Calculated properties

HSE06 on r2SCAN geometries gives an O atom (bonded to 3 In and 1 Zn at 1.95 to 2.24 Å) in amorphous InGaZnO₄ cooled from the melt at 270 K/ps (pristine structure from quench run 3) (remark: such values missed their lab check; a learned potential made the glass) a quadrupole coupling C_Q of ¹⁷O of 1.80 MHz.